With r²SCAN with spin–orbit coupling, we obtain for K2NaLiO2 (#72) a valence-band spin-splitting energy of 0.00 meV, a k-linear spin-splitting coefficient of the valence band of 0.00 eV Å, a spin-orbit-induced spin splitting in the conduction band of 0.00 meV and a spin-splitting parameter α of the conduction band of 0.00 eV Å.